Computed values

Calculations on Os replacing Ru at the peak of the γ-surface path for a 1/3[1̄21̄0] displacement on (101̄0) in elemental ruthenium (P6₃/mmc) with r2SCAN yield a net atomic charge of Os from Bader analysis, site nearest the fault plane of -0.14 e, a d_min(Os–X) at the site nearest the fault plane, X = any neighboring atom of 2.573 Å, a QTAIM charge of Os at a site remote from the fault of -0.12 e, a distance between Os and its closest neighboring atom, far from the fault of 2.64 Å and a V_rel (far from the fault) of 0.5 Å3.